{"formula": "Li2IrIn", "sg": "F-43m", "xc": "DFT-PBE", "D_calc [g/cm^3]": 8.47, "decomposition energy (negative if stable) [meV atom⁻¹]": 8, "cohesive energy [eV/atom]": 3.49, "DOS at the Fermi level [per eV per atom]": 0.32}